Computed values

## Li3Ce3PaSe8 (lithium cerium protactinium selenide) (space group R-3m, #166)
HSE06 results
theoretical bandgap: 1.61 eV

## BaGe4O9 (space group P321, #150)
HSE06 results
theoretical bandgap: 5.20 eV

## Na3PaPu3Se8 (space group R-3m)
HSE06 results
theoretical bandgap: 1.73 eV

## Ta2MoSe4S2 (space group P3m1)
HSE06 results
theoretical bandgap: 0.00 eV